At the PBEsol on r2SCAN+rVV10 geometries level, the anatase polymorph of TiO₂ with 1 Pb and 2 Ta incorporated substitutionally at Ti sites for every 16 formula units (most stable of the configurations tested, unstressed, P1 space group, axes in the ideal anatase setting with a ≤ b) (remark: not checked against measurements) shows a mean Z*_aa(Pb) of 3.51 e, an avg. Pb Born effective charge (BEC, bb component) of 3.23 e, a mean Born effective charge Z*_cc of Pb of 3.76 e, a mean Z*_aa(O) of -3.05 e, an avg. O Born effective charge (BEC, bb component) of -3.10 e and a mean Born effective charge Z*_cc of O of -2.68 e.